r2SCAN run on BaMg2F7 (Cmmm) finished: Mg–F nearest-neighbor distance = 1.96 Å, Ba–F nearest-neighbor distance = 2.72 Å
r2SCAN+rVV10 run on monoclinic C16H17BrO4 (#4) finished: electron occupation of the 2p subshell per carbon atom = 2.7, occupied C 2p band centre relative to the VBM = -4.93 eV, electron occupation of the 1s subshell per hydrogen atom = 0.7, occupied H 1s band centre relative to the VBM = -5.22 eV, electron occupation of the 2p subshell per oxygen atom = 4.5, occupied O 2p band centre relative to the VBM = -4.00 eV
r2SCAN run on Ti4Nb4Ir (I4/mmm) finished: absorption cross section per unit volume of a small sphere in water from 400 to 700 nm = 12 μm²/μm³, absorption cross section per unit volume of a small sphere in water from 700 to 1350 nm = 3.7 μm²/μm³
r2SCAN+rVV10 run on tetragonal LaTeS (#129) finished: La–S nearest-neighbor distance = 2.86 Å, d_NN(Te–Te) = 3.06 Å
r2SCAN+U run on Fr2KV3F12 (R-3) finished: V_zz(Fr) = -8.86 ×10²¹ V/m², EFG asymmetry parameter η at the Fr site = 0.00, V_zz(K) = 1.88 ×10²¹ V/m², EFG asymmetry parameter η at the K site = 0.00, modulus of the potassium nuclear quadrupole coupling e²Qq/h = 2.74 MHz, highest ν_NQR(K) = 1.37 MHz
r2SCAN run on tetragonal Hf2Ga5 (#127) finished: hyperbolic bandwidth = 0.00 eV, mean imaginary part of the interband dielectric function from 800 to 2500 nm = 42
r2SCAN run on orthorhombic Ni3Ge (#59) finished: ħω_p (intraband, unscreened) = 4.64 eV, lowest principal unscreened plasma frequency = 4.16 eV, lowest-energy plasmon = 18.53 eV, plasmonic quality factor −ε_1/ε_2 at 633 nm = 0.34, opaque-surface solar absorptance α_sol = 38 %, daylight transmittance of a 10 nm film = 29 %
r2SCAN run on tetragonal Ni9Al2Sb (#123) finished: total DOS at the Fermi energy calculated with SOC = 0.48 per eV per atom
r2SCAN run on tetragonal TiCu4ZnAl2 (#141) finished: heat of formation = -0.21 eV atom⁻¹
r2SCAN run on monoclinic Tl2PaF7 (#15) finished: average QTAIM charge of Tl = 0.92 e, average QTAIM charge of Pa = 3.31 e, average QTAIM charge of F = -0.74 e
r2SCAN run on cubic Ba4Bi3ScO12 (#229) finished: Re ε_r at 633 nm wavelength = 5.1, imaginary permittivity ε″ at 633 nm = 2.3
r2SCAN+rVV10 run on triclinic C13H9F2NO (#2) finished: cell volume per atom = 9.1 Å³ per atom
r2SCAN run on monoclinic SbP4O12 (#4) finished: heat of formation = -2.01 eV atom⁻¹
r2SCAN run on monoclinic PdCuGa5 (#15) finished: ρλ along the worst axis = 23.0 ×10⁻¹⁶ Ω m²
r2SCAN run on cubic CuAgSb (#216) finished: cell volume per atom = 19.5 Å³ per atom
r2SCAN+rVV10 shifted to the HSE06 gap run on cubic Cs4PbCd3Cl12 (#229) finished: static refractive index n(0) = 1.84, high-frequency relative permittivity = 3.37, RI at 589 nm = 1.88, ν_d = 23, direct absorption onset at α = 1 μm⁻¹ = 4.29 eV, computed absorption threshold measured from the band-gap energy = 0.64 eV
r2SCAN run on tetragonal Mn12Zn4CN3 (#123) finished: elastic modulus c11 = 254 GPa, elastic modulus c12 = 59.3 GPa, elastic modulus c13 = 61.5 GPa, elastic modulus c33 = 261 GPa, elastic modulus c44 = 75.2 GPa, elastic modulus c66 = 75.4 GPa
r2SCAN run on orthorhombic ScZr5 (#65) finished: absorption cross section per unit volume of a small sphere in water from 400 to 700 nm = 16 μm²/μm³, absorption cross section per unit volume of a small sphere in water from 700 to 1350 nm = 4.7 μm²/μm³
r2SCAN run on YMg7Cu5 (Imm2) finished: d_NN(Cu–Cu) = 2.57 Å, Mg–Cu nearest-neighbor distance = 2.63 Å, d_NN(Mg–Mg) = 2.81 Å, Y–Mg nearest-neighbor distance = 3.03 Å
r2SCAN run on Li2CaCeF8 (I-4) finished: ratio of bulk modulus to shear modulus = 2.69, speed of longitudinal sound waves = 5.32 km s⁻¹, transverse speed of sound = 2.65 km s⁻¹, average elastic wave velocity v_m = 2.98 km s⁻¹, Debye temperature (Θ_D) = 384 K, minimum lattice thermal conductivity = 1.1 W/(m·K)
r2SCAN run on monoclinic Zr2GaSn (#11) finished: electron occupation of the 5s subshell per tin atom = 1.2, E_F-referenced center of mass of the occupied Sn 5s partial DOS = -8.05 eV, electron occupation of the 5p subshell per tin atom = 2.9, E_F-referenced center of mass of the occupied Sn 5p partial DOS = -2.96 eV
r2SCAN+rVV10 run on InZr2Te4 (P2/m) finished: elastic modulus c11 = 67.7 GPa, elastic modulus c12 = 18.9 GPa, elastic modulus c13 = 12.2 GPa, elastic modulus c22 = 69.0 GPa, elastic modulus c23 = 13.4 GPa, elastic modulus c33 = 40.9 GPa
r2SCAN+rVV10 run on monoclinic KAgZn2Cl6 (#15) finished: average volume of potassium atoms by Bader partitioning = 20.7 Å³, average volume of silver atoms by Bader partitioning = 21.4 Å³, average volume of zinc atoms by Bader partitioning = 12.7 Å³, average volume of chlorine atoms by Bader partitioning = 32.2 Å³
r2SCAN+rVV10 run on PtRu2(NH3)10Cl10 (C2/m) finished: electron occupation of the 1s subshell per hydrogen atom = 0.5, occupied H 1s band centre relative to the VBM = -7.92 eV, electron occupation of the 3p subshell per chlorine atom = 5.5, occupied Cl 3p band centre relative to the VBM = -3.05 eV